Simulation summary

Formula	Space group	System	Method	Remark	DOS near EF (about ±0.2 eV) [states/eV per atom]
intermetallic SrMgAu (010) surface	Pnma	8.9 Å film	BEEF-vdW	doubtful	0.542